Computed values

| Compound | System | Method | Remark | Intrinsic-atomic-orbital (IAO) charge of Si (ground state) [e] |
|---|---|---|---|---|
| (001) silicon with a nitrided SiO2 dielectric | Si atom (bonded to 3 O at 1.61 to 1.62 Å and 1 N at 1.73 Å; 2.1 Å from the defect's centre; 1.7 Å into the amorphous SiO2 from the interface) at an N dangling bond (backed by two Si) with added F (charge 0; 2.1 Å into the amorphous SiO2 from the interface) in a stack | HSE06 hybrid DFT | one small model of the interface | 1.75 |
| SiO2 (nitrided) on SiC (4H polytype, polar planes) | Si atom (bonded to 4 O at 1.60 to 1.75 Å; 2.5 Å from the defect's centre; 4.6 Å into the amorphous SiO2 from the interface at the Si face (0001) of 4H-SiC) at an O vacancy (charge +2; 5.4 Å into the amorphous SiO2 from the interface at the C face (000-1) of 4H-SiC) in a stack | HSE06 hybrid DFT | one small model of the interface; not converged with the cell's size | 1.85 |